First-principles data

P substituting for Hg in HgTe [P3221] (1 in 12) was studied in r2SCAN+rVV10, where its computed gap between filled and empty levels equals 0.000 eV.
Sn4Ge4BSi15 [Cm] was studied in HSE06, where its computed gap between filled and empty levels equals 0.000 eV.
Within vdW-DF2, an aluminum dopant on an indium site (site 1 of 2) in As2GaIn [Pmm2] (1 in 6) is found to have a computed gap between filled and empty levels of 0.000 eV.
Within PBE0-1/3, O substituting for Cl (site 1 of 3) in CsCaMnCl6 [C2] (1 in 18) is found to have a computed gap between filled and empty levels of 3.312 eV, a net spin moment of the cell of 11 μB and a largest spin moment on one atom of 3.909 μB.